Calculated properties

CdZn₄S₅ in Cm, monoclinic, neutral Cd(Zn) center (site 1 of 4), 30-atom supercell, elemental reference states
functional: r²SCAN+D4
formation energy: 0.5 eV

In₂PbBr₆ in R3, rhombohedral, Hg(In) center (site 1 of 2), sublattice concentration 1/8
functional: PET-OMat-S (machine-learned potential)
substitution energy: 1.9 eV

YbRu₂Si₂, slab model of the (100) surface, approximately 8 Å thick, with Co on the outermost Ru sites
functional: HSE06 hybrid DFT
density of states within about 0.2 eV of the Fermi level: 0.344 states/eV per atom
spin polarisation near the Fermi level: 1.39 %
largest spin moment on one atom: 1.350 μB

Nb3S in C2, N substituting for S, 1 in 8
functional: HSE06 hybrid DFT
density of states within about 0.4 eV of the Fermi level: 0.447 states/eV per atom

Al₄Ta₂C₅ in C2/m, monoclinic, neutral Vac(C) center (next to 4 Al), 33-atom supercell, elemental reference states
functional: DFT (PBEsol)
formation energy: 0.9 eV

LaIBr in P21/m
functional: DFT-LDA
theoretical band gap: 0.0 eV

Zr₃NbS₈ in R3̄m, rhombohedral, neutral Sᵢ center, 24-atom supercell, elemental reference states
functional: r²SCAN+rVV10
remark: doubtful: it includes the strain energy of another functional's geometry
formation energy: 0.9 eV

Tl₂SnO₃ in Pnma, orthorhombic, neutral Vac(Tl) center (4-fold site), supercell of 48 atoms
functional: HSE06 hybrid DFT
theoretical widest gap near the Fermi level: 1.592 eV
theoretical gap between filled and empty levels: 0.000 eV

HfTiN in P3m1, trigonal, neutral Ti(Hf) center, supercell of 27 atoms
functional: HISS
density of states within about 0.4 eV of the Fermi level: 0.500 states/eV per atom

neptunyl difluoride in R3̄m, rhombohedral, free-standing 2D crystal, 1-layer-thick film
functional: rVV10+SOC
electron affinity: 7.4 eV

Ba₂InPbP in P2₁/m, monoclinic, (010) slab, thickness t = 9.5 Å
functional: PET-MAD-S 1.6 (machine-learned potential)
surface energy: 0.6 J/m2

La₆RuTe₅ in C2/m, monoclinic
functional: PET-OMat-S (machine-learned potential)
bulk modulus: 46 GPa